{"compound": "AuInNa2", "space_group": "Cmcm", "method": "r²SCAN", "mean atomic volume [Å³ per atom]": 24.8}
{"compound": "AlCrMgO4", "space_group": "P4_122", "method": "r2SCAN+U", "formation energy from the elements [eV atom⁻¹]": -2.98}
{"compound": "BaMo(PO4)2", "space_group": "C2/m", "method": "r2SCAN+U", "formation energy from the elements [eV atom⁻¹]": -2.70}
{"compound": "SbSe3Tl3", "space_group": "R3m", "method": "DD-RSH-CAM with spin-orbit coupling", "computed energy band gap [eV]": 1.29}
{"compound": "Cl12HTi6", "space_group": "R-3", "method": "r2SCAN+rVV10", "formation energy from the elements [eV atom⁻¹]": -1.79}
{"compound": "BPS2W", "space_group": "P-3m1", "method": "r2SCAN+rVV10", "formation energy from the elements [eV atom⁻¹]": -0.56}
{"compound": "Rb2Zn3S4", "space_group": "Ibam", "method": "PBE", "mean atomic volume [Å³ per atom]": 24.9}
{"compound": "Al2CaNi2", "space_group": "I4/mmm", "method": "r²SCAN", "mean atomic volume [Å³ per atom]": 17.1}
{"compound": "K6Mn7O18Sb3", "space_group": "P-1", "system": "gap: HSE06, wavelength: 589, thickness: 500", "method": "r2SCAN+U", "computed Kane energy at the minimum direct band gap [eV]": 0.00}
{"compound": "CsF6Ni", "space_group": "R-3", "method": "r2SCAN+U", "density [g cm⁻³]": 4.02, "energy above the lowest-energy combination of other phases [meV/atom]": 59, "density of states at the Fermi level [per eV per atom]": 0.93}
{"compound": "As2Cl9Cs3", "space_group": "P-3m1", "method": "r2SCAN+rVV10", "mean atomic volume [Å³ per atom]": 29.5}
{"compound": "AcHCl2", "space_group": "P63/mmc", "method": "rev-vdW-DF2", "magnetization M [μ_B/atom]": 0.00}
{"compound": "As2NiTm2", "space_group": "P6_3/mmc", "method": "PBE", "bulk modulus B0 [GPa]": 98}
{"compound": "As4Ge3Tc3", "space_group": "Im-3m", "method": "r2SCAN+rVV10", "formation energy from the elements [eV atom⁻¹]": -0.19}
{"compound": "Cl6Li3Tl", "space_group": "R3", "method": "r2SCANh", "formation energy from the elements [eV atom⁻¹]": -1.59}
{"compound": "MgMnTe3V", "space_group": "Amm2", "method": "r²SCAN", "largest atomic magnetic moment [Bohr magnetons]": 4.40, "μ0M [T]": 0.00, "energy by which FM order is favored over the best competing order [meV per magnetic atom]": -102}
{"compound": "FeInMgS4", "space_group": "Imma", "method": "r²SCAN", "formation energy from the elements [eV atom⁻¹]": -0.89}
{"compound": "CuInPt2", "space_group": "P4/mmm", "method": "r²SCAN", "mean atomic volume [Å³ per atom]": 15.4}
{"compound": "As2CsF7", "space_group": "Fmm2", "method": "r²SCAN", "mean atomic volume [Å³ per atom]": 18.6}
{"compound": "Ni2Se", "space_group": "R-3m", "method": "r2SCAN+rVV10", "density [g cm⁻³]": 7.20, "energy above the lowest-energy combination of other phases [meV/atom]": 145, "energy of cohesion [eV atom⁻¹]": 4.27, "density of states at the Fermi level [per eV per atom]": 0.84}
{"compound": "CuGa3Sc2", "space_group": "P3m1", "method": "r²SCAN", "density [g cm⁻³]": 5.83, "energy above the lowest-energy combination of other phases [meV/atom]": -19, "density of states at the Fermi level [per eV per atom]": 0.17}
{"compound": "AgCrFeS3", "space_group": "Cm", "method": "r2SCAN+rVV10", "mean atomic volume [Å³ per atom]": 18.2}
{"compound": "LiFe2OF5", "space_group": "Cm", "method": "PBE+U", "energy gain of the most stable altermagnetic configuration over the lowest non-altermagnetic one [meV per magnetic atom]": 35.4, "average AM spin splitting [eV]": 0.039, "maximum altermagnetic spin splitting [eV]": 0.23}
{"compound": "BRu5Si3Y", "space_group": "P4/nmm", "system": "no spin", "method": "r²SCAN", "mean atomic volume [Å³ per atom]": 14.1}
{"compound": "Cs2Te5", "space_group": "Cmcm", "method": "HSE06", "computed energy band gap [eV]": 1.07}
{"compound": "BaP2N4", "space_group": "P6322", "system": "start: r²SCAN", "method": "GW (G₀W₀@r2SCAN)", "computed energy band gap [eV]": 4.57}
{"compound": "Eu3Pd4Si4", "space_group": "Immm", "method": "r²SCAN", "bulk modulus B0 [GPa]": 95}
{"compound": "ordered HfSnSe2.5S0.5", "space_group": "Pmn2_1", "method": "HSE06+D3", "computed smallest direct gap [eV]": 1.11, "density [g cm⁻³]": 6.87, "energy above the lowest-energy combination of other phases [meV/atom]": 7}
{"compound": "Ag2MgFe2S5", "space_group": "Cm", "system": "transition: Néel", "method": "r2SCAN fit to orders, mean field", "molecular-field Néel point (fit to ordered spin states) [K]": 1506}
{"compound": "FeLi2S2", "space_group": "P2_1/m", "method": "r²SCAN", "largest atomic magnetic moment [Bohr magnetons]": 3.32, "μ0M [T]": 0.00, "energy by which FM order is favored over the best competing order [meV per magnetic atom]": -8}
{"compound": "HfMoO7Se", "space_group": "P1", "method": "an optimally tuned hybrid with spin-orbit coupling", "computed energy band gap [eV]": 6.12}
{"compound": "CaNbO6Ta2", "space_group": "Immm", "method": "r²SCAN", "magnetization M [μ_B/atom]": 0.00}